First-principles data

With DFT (LDA), we obtain for barium-doped Hf₀.₅Zr₀.₅O₂ in the polar Pca2_1 phase, Ba on 3.12% of cation sites with compensating V_O on 1.56% of O sites ((001) film at -1% biaxial strain, one quasi-random Zr16Hf15BaO63 cell) (remark: not checked against measurements) a theoretical VBM–CBM gap (counting any defect levels) of 3.83 eV.

Calculations on the ligand transfer F* + Si(CH3)3(NMe2) → NMe2* + SiF(CH3)3, which hands NMe2 to a top Al atom (originally bonded to 3 O and 3 F) on fluorinated α-Al₂O₃(0001) with 15.3 F/nm² (1.37 nm² cell) with RPBE//r2SCAN+rVV10 (remark: r2SCAN+rVV10 missed its lab check on barriers; a higher saddle may lie on the way; a surface atom is also pulled from its site; the product has a lower form) yield an overall energy barrier, desorption included (largest energy rise from any state to any later state) of 2.28 eV.

Calculations on the decomposition of chemisorbed or physisorbed AlH₃Cl to surface-bound AlH₃ and Cl on Al/Rh-terminated RhAl(110) with RPBE//rev-vdW-DF2 (remark: this method puts whole depositions too far uphill) yield a reaction energy relative to isolated adsorbed species, without coadsorbate interactions of 0.34 eV.

Calculations on BaAg₅ (space group P6/mmm) (r2SCAN structure) with PBEsol + Boltzmann transport with a constant mean free path (remark: the same calculation in r2SCAN missed its lab check; so anisotropic that a polycrystal's value can lie far from the mean) yield a 1/(e·abs(mean RH)) at 295 K of 2.07 ×10²² cm⁻³ and a Hall mobility per nanometre of carrier mean free path (T = 295 K) of 2.08 cm² V⁻¹ s⁻¹.

Calculations on an isolated pair of neutral Pd and Au atoms (lowest electronic state found, spin-unrestricted) with scalar-relativistic PBE0 (remark: unlike r2SCAN's) yield a net number of unpaired electrons at 0.45 Å of 3.

Calculations on dissociative ionization of gaseous CBr₃I into CBr₂I + Br⁺ + 2 e⁻ by electron impact with B2GP-PLYP-D3(BJ)//ωB97X-D3(BJ) (remark: this method's mean absolute error is over its lab check's limit) yield a thermochemical threshold Eth(0 K) of 13.90 eV.

Calculations on Co–S bond cleavage on electron attachment to gas-phase CoS giving S⁻ and neutral Co with CCSD(T)//ωB97X-D3(BJ) (remark: not checked against measurements) yield a thermochemical threshold Eth(0 K) of 1.79 eV.

Calculations on an O atom (bonded to 3 In and 1 Ga; 3.35 Å from the defect) at interstitial H (charge -1; as a hydroxyl; nearest metals Ga at 2.5 Å, In at 2.7 Å, In at 2.9 Å, In at 2.9 Å and Zn at 3.0 Å) in glassy InGaZnO₄ with HSE06 on r2SCAN geometries (remark: such values missed their lab check; a learned potential made the glass; it may ionize in a larger cell; metals trap two of the electrons, and in HSE06 such forms are almost never as stable as charge +1; includes a lasting rearrangement of the glass) yield an oxygen-17 quadrupolar coupling C_Q of 2.22 MHz.

With PBEsol on rescaled r2SCAN geometries, we obtain for an interstitial oxygen atom in vanadium (space group Im3̄m) (most stable site, O next to 6 V, O taken from O2 gas) (remark: the same calculation in r2SCAN missed its lab check on heats of solution; run without spin, though r2SCAN would give the crystal moments) a heat of solution without zero-point correction of -4.57 eV and a solution energy including r2SCAN zero-point energy of -4.53 eV.

With DD-r2SCAN, we obtain for the complex formed by an aluminum-for-zirconium substitution and a carbon-for-oxygen substitution in HZO (space group Pc) (an ordered alloy, in its lowest form at each charge) (remark: the supercell may bias an open shell's anisotropy; not checked against measurements) a formation energy sensitivity to equibiaxial tensile strain in the (001) plane for the defect with charge 0, ∂E_form/∂ε of 13 meV/% and a slope of defect formation energy vs. axial tensile strain, uniaxial stress in the [100] direction, q = 0 of 35 meV/%.

With PBEsol at r2SCAN's lattice, we obtain for a carbon-for-oxygen substitution in baddeleyite (zirconia) (charge +3, at a 3-fold site of O, C1 symmetry) an average distance between the defect C atom and 2 neighboring O atoms of 1.385 Å.

With DFT (PBEsol), we obtain for the band of the Si-O stretch of O bonded to Hf and Si (one mode per cell) at the reacting site after the step O-H* + SiMe2(NMe2)2 → O-SiMe2(NMe2)* + HNMe2 on hydroxylated (1̄11) surface of monoclinic HfO₂ with 2.3 terminal OH/nm² and 2.3 bridging OH/nm² (1.3 nm² cell) (remark: not checked against measurements; the product may have lower forms; rough, from few k-points) an in-plane IR intensity per cell (x + y) of 210 km/mol.